compound	system	functional	remark	result
Si2N2O/Si(001) interface with a nearby oxygen vacancy	a-Si2N2O, 1.8 Å from interface 2, 2-Si-bonded site, E_F at Si VBM, chemical potential from the O2 molecule	HSE06	one site in one model; the defect moves or rebonds away from this site; its rebonding leaves an atom further out short of a bond; not checked against measurements	formation energy (charge +1) 4.19 eV
extra oxygen atom in an interstitial position near the boundary between Al2O3 (amorphous) and MoS2 (monolayer)	2.1 Å into the amorphous Al2O3 from interface 1, bonded to 1 Al + 1 O at charge +2, bonded to 2 Al + 1 H at charge -2, Fermi level at the VBM of monolayer MoS2, against O2 molecules	HSE06+D3(BJ)	one site in one model; the defect moves or rebonds away from this site; not checked against measurements	formation energy (charge -1) 2.86 eV; formation energy (charge -2) 3.42 eV